Task: estimate the HSE06@PBE result for SiSSe (P3m1).
Answer: calculated band gap 1.4 eV